When the reaction cyclo[C(CCH2)CCHCHCH]* → cyclo[CCCHCHCH]* + CH2C* on Ru/Si-terminated CsCl-type RuSi(110) is calculated with optB88-vdW//rev-vdW-DF2 (remark: not checked against measurements), the ΔE of reaction with adsorbates at infinite separation is 0.99 eV.